Q: What does r²SCAN give for B₂GaInN₄ (#156)?
A: The conduction-band effective mass is 0.35 m0.

Q: What does GGA-PBEsol give for Cd₃SSe₃Sn (#107) (on the lattice of SnGe3SSe3)?
A: The electronic density of states near the Fermi level (within about 0.2 eV) is 0.179 states/eV per atom.

Task: estimate the HSE06+D3(BJ) result for Zr3S3Se2Te (P3m1) (on the lattice of Ti3S3Se2Te).
Answer: calculated bandgap 0.00 eV

Q: What does HSE give for O₈Pb₃Sb₂ (#12) (+3% biaxial strain in the (001) plane)?
A: The calculated E_g^dir is 3.304 eV.

Q: What does r2SCAN+SOC give for FeIr₂Nb (#123)?
A: The net magnetization is 0.51 μB/atom.

Task: estimate the TASK result for C₇H₆P₂ (#4) (remark: doubtful).
Answer: hole conductivity effective mass (directional harmonic mean) 4.913 m0

Task: estimate the GGA-PBEsol result for In4BNSb4 (R3m).
Answer: E_f 0.34 eV/atom

Task: estimate the r²SCAN result for BaCdSe₄Ti (#11) (on the lattice of BaSrTiSe4) (remark: doubtful: a control may not isolate what it is meant to, or may not be quite as described).
Answer: hole conductivity effective mass (directional harmonic mean) 0.978 m0